First-principles data

Crystal	System	Method	Remark	Result
ALD surface step MoBr4* + B* → MoBr3* + BBr* on Mo(110) with 23.2 nm⁻² of preadsorbed B	1.12 nm² cell	harmonic transition-state theory on optB88-vdW//rev-vdW-DF2	the same calculation in rev-vdW-DF2 missed its lab check on clean surfaces' barriers; the path may rise further; only an estimate, as no saddle converged; may be too fast, as any rise to the separated fragments isn't counted	log10 of the forward rate constant in s⁻¹ (200 °C, per site at unit coverages) 5.8; log10 of the forward rate constant in s⁻¹ (300 °C, per site at unit coverages) 6.9; log10 of the forward rate constant in s⁻¹ (400 °C, per site at unit coverages) 7.7
loss of one H atom from adsorbed (CH3)2NNH2 to the Rh(111) surface, leaving CH3N(CH2)NH2* and H*, at a fluorine precoverage of 9.9 atoms per nm²	1.01 nm² cell	harmonic transition-state theory on rev-vdW-DF2	this method missed its lab check on clean surfaces' barriers; may be too fast, as any rise to the separated fragments isn't counted	log10 of the forward rate constant in s⁻¹ (200 °C) 9.3; log10 of the forward rate constant in s⁻¹ (300 °C) 9.8; log10 of the forward rate constant in s⁻¹ (400 °C) 10.2
the reaction TaNI3* → TaI3* + N* on N-terminated ε-TaN(10-11)	-	harmonic transition-state theory on r2SCAN+rVV10//rev-vdW-DF2	the same calculation in rev-vdW-DF2 missed its lab check on barriers	log10 of the forward rate constant in s⁻¹ (200 °C) -16.2; log10 of the forward rate constant in s⁻¹ (300 °C) -11.1; log10 of the forward rate constant in s⁻¹ (400 °C) -7.6; log10 of the backward rate constant in s⁻¹ (300 °C, per site at unit coverages) -5.8
the reaction CH3CH* → CH3* + CH* on Si/Ti-terminated C54-TiSi2(131) (axes a < b < c)	-	harmonic transition-state theory on RPBE//rev-vdW-DF2	-	log10 of the forward rate constant in s⁻¹ (200 °C) 0.2; log10 of the forward rate constant in s⁻¹ (300 °C) 2.5; log10 of the forward rate constant in s⁻¹ (400 °C) 4.2; log10 of the backward rate constant in s⁻¹ (300 °C, per site at unit coverages) 3.2
Co(CH2CHCH)(a) → Co(a) + CH2CHCH(a) on the (110) face of CoSi2 exposing both Co and Si	-	harmonic transition-state theory on r2SCAN+rVV10//rev-vdW-DF2	the same calculation in rev-vdW-DF2 missed its lab check on barriers; the barrier may be far too high, as the top wasn't joined to the reactant; no saddle, as the path falls straight to the products	log10 of the forward rate constant in s⁻¹ (200 °C) 8.4; log10 of the forward rate constant in s⁻¹ (300 °C) 9.2; log10 of the forward rate constant in s⁻¹ (400 °C) 9.8; log10 of the backward rate constant in s⁻¹ (300 °C, per site at unit coverages) 1.9
reaction IrO(Cp)* → IrO* + (Cp)* on Ir(100)	-	harmonic transition-state theory on r2SCAN+rVV10//rev-vdW-DF2	the same calculation in rev-vdW-DF2 missed its lab check on barriers; an adsorbate's ring lies on the surface, and has nearly left its metal	log10 of the forward rate constant in s⁻¹ (200 °C) 11.0; log10 of the forward rate constant in s⁻¹ (300 °C) 11.4; log10 of the forward rate constant in s⁻¹ (400 °C) 11.6
the reaction Ru(C6H6)(tmm)* → Ru(C6H6)* + tmm* on Ru(0001) precovered with 3.1 tmm per nm²	1.59 nm² cell, tmm: trimethylenemethane	harmonic transition-state theory on r2SCAN+rVV10//rev-vdW-DF2	the same calculation in rev-vdW-DF2 missed its lab check on clean surfaces' barriers; only an estimate, as no saddle converged; may be too fast, as any rise to the separated fragments isn't counted	log10 of the forward rate constant in s⁻¹ (200 °C) -52.8; log10 of the forward rate constant in s⁻¹ (300 °C) -41.2; log10 of the forward rate constant in s⁻¹ (400 °C) -33.1; log10 of the reaction probability per collision from the gas (300 °C, if the layer doesn't block it) -52.9
reaction Ni(iPr-amd)2* → Ni(CH3CH(CH3)NC(CH2)NCH(CH3)CH3)(iPr-amd)* + H* on Ni/Si-terminated NiSi(111) precovered with 0.6 iPr-amd per nm²	1.54 nm² cell, iPr-amd: N,N'-diisopropylacetamidinate	harmonic transition-state theory on RPBE//rev-vdW-DF2	the surface itself rearranges; may be too fast, as any rise to the separated fragments isn't counted; the reactant is unbound in this method, so this means little	log10 of the forward rate constant in s⁻¹ (200 °C) 0.0; log10 of the forward rate constant in s⁻¹ (300 °C) 2.3; log10 of the forward rate constant in s⁻¹ (400 °C) 4.0